With HSE06 on r2SCAN geometries, we obtain for an O atom (bonded to 1 In and 2 Ga at 1.85 to 2.14 Å) in low-density a-InGaZnO₄ (ρ = 5.24 g/cm³) (undefected host, quenched structure no. 7) (remark: such values missed their lab check; a learned potential made the glass) a ¹⁷O quadrupole coupling C_Q (eQV_zz/h) of 5.97 MHz.